Simulation summary

A neutral Lu monovacancy (V_Lu) in LuRbO2 in #194 (supercell of 32 atoms) was studied in LDA, where its total spin moment per cell equals 2.948 μB and its highest spin moment of any atom equals 0.351 μB.

the CdPo (110) surface in #216 (9.5 Å thin film) was studied in r2SCAN+D3(BJ), where its conduction band minimum below the vacuum level equals 4.0 eV.

Within MACE-MPA-0 (machine-learned potential), Ta7ZrC4 in #156 is found to have a polycrystalline shear modulus in the Voigt-Reuss-Hill approximation of 104.1 GPa, a Young's modulus (Voigt–Reuss–Hill average) of 275.4 GPa, an ω_max(Γ) of the simulation cell of 621.8 cm⁻¹, a formation energy referenced to the P-3m1 phases of Ta2C and Zr2C of 15.56 meV atom⁻¹, a Poisson's ratio (Voigt–Reuss–Hill average) of 0.323 and a longitudinal wave speed c_L in a polycrystal of 5.372 km s⁻¹.

HfTiNbN3 in P3m1 was studied in HSEsol+SOC, where its calculated E_gap equals 0.0 eV.

The (100) surface of YMn2GeSi in I4mm (5.8 Å film) was studied in r2SCAN, where its total magnetic moment per atom equals 1.3 μB/atom.

Within r2SCAN+rVV10, the MnCaF6 (100) surface in #12 (3.9 Å thin film) is found to have a surface energy of 0.5 J/m^2.

Within PBEsol, the Zn2MgSSe2 (11-20) surface in #156 (4.0 Å thin film) is found to have a surface energy of 0.4 J/m^2.

Within HSE06, the Pt6MnMg5 (001) surface in #71 (6.2 Å thin film) (remark: doubtful: it includes the strain energy of another functional's geometry) is found to have a surface energy of 1.5 J/m^2.